According to r2SCAN meta-GGA, YHfB4 (Immm) has a volume per atom of 10.9 Å³/atom.